Simulation summary

Ga2ZnTi5 (No. 139) by MACE-MPA-0 (machine-learned potential) → formation energy -0.30 eV/atom
Cs2AuH5 (I4mm) by HSE → formation energy -0.16 eV/atom